A 2D sheet of WSTe (+1% biaxial strain in its plane) was studied in PBE0@PBE (remark: doubtful), where its E_vac − E_VBM equals 4.83 eV. A 2D sheet of chromium iron bromide (CrFeBr₆) (+1.6% biaxial strain in its plane) was studied in GGA-PBE (remark: not the ground state), where its E_vac − E_VBM equals 6.59 eV. Within LDA, a 2D sheet of ordered GeSe₀.₅Te₀.₅ (+2% biaxial strain in its plane) is found to have an E_vac − E_VBM of 4.77 eV. A 2D sheet of Bi₂As₂SeTe₅ was studied in optB86b-vdW (remark: doubtful), where its E_vac − E_VBM equals 5.05 eV. Within GGA-PBE, a 2D sheet of ZrSSe (+2% biaxial strain in its plane) (remark: doubtful) is found to have an E_vac − E_VBM of 6.11 eV. A sheet of CrOBr (+1.5% biaxial strain in its plane) was studied in r²SCAN, where its E_vac − E_VBM equals 6.04 eV. A 2D sheet of germanium(II) sulfide was studied in r²SCAN, where its E_vac − E_VBM equals 5.35 eV. A 2D sheet of molybdenum(IV) telluride (-0.8% uniaxial strain in its plane, at right angles to a shortest lattice vector) was studied in LDA, where its E_vac − E_VBM equals 5.09 eV. A 2D sheet of antimony(III) iodide (-1.6% biaxial strain in its plane) was studied in r²SCAN, where its E_vac − E_VBM equals 6.29 eV. A 2D sheet of ordered Sb₂S₁.₅Se₁.₅ was studied in LDA, where its E_vac − E_VBM equals 5.83 eV. Within LDA, a 2D sheet of GST-124 (remark: doubtful) is found to have an E_vac − E_VBM of 4.77 eV. A 2D sheet of ordered W₀.₅Mo₀.₅S₂ was studied in BLYP, where its E_vac − E_VBM equals 5.61 eV.